First-principles data

tetragonal Sc4Ti2N (I4/mmm)
functional: HSE06
near-Fermi-level density of states (DOS, window half-width ≈ 0.2 eV): 0.411 states/eV per atom
spin polarization near the Fermi level: -52.02 %
maximum local spin moment: 1.596 μ_B

tetragonal ZrNi2Si3 (I4/mmm)
functional: MACE-MPA-0 (machine-learned potential)
cell volume per atom: 14.4 A^3/atom

tetragonal Sc5Co4Pd (P4/mmm)
functional: r2SCAN
lattice parameter a: 3.093 Å
c-axis length: 16.24 Å
mass density: 6.059 g cm⁻³
mean nearest-neighbour (NN) spacing: 2.702 Å

trigonal CoNiCl6 (P-31m), uniaxial [0001] strain of +3%
functional: LDA
total magnetic moment per atom: 0.13 Bohr magnetons per atom

W3S2Se2Te2 (P3m1), -3% biaxial strain in the (0001) plane, other dimensions held
functional: vdW-DF-cx
remark: doubtful: the gap is so narrow that the bands may be crossed or inverted
theoretical band-gap energy: 0.06 eV

orthorhombic ordered YAs0.25Sb0.75 (Cmmm)
functional: HSE06
near-Fermi-level density of states (DOS, window half-width ≈ 0.2 eV): 0.083 states/eV per atom

tetragonal KHBr2 (I4/mcm)
functional: HSE06
lattice parameter a: 7.418 Å
c-axis length: 8.395 Å
mass density: 2.874 g cm⁻³
mean nearest-neighbour (NN) spacing: 2.144 Å
minimum first-shell distance around K: 3.484 Å
maximum distance from K to its first-shell neighbors: 3.484 Å

rhombohedral Cd3HgSTe3 (R3m)
functional: PBEsol
mass density: 7.864 g cm⁻³
mean nearest-neighbour (NN) spacing: 2.902 Å
lattice parameter a: 4.115 Å
c-axis length: 41.15 Å
Cd-site bond length averaged over the 6 nearest neighbours: 2.913 Å